First-principles data

crystal  symmetry  theory  E_f [eV atom⁻¹]
Mo1 Se8 Ta1 W2  Pmm2, #25  rev-vdW-DF2  -0.64
AlBNAs  P-6m2  PBE+D3(BJ)  -0.17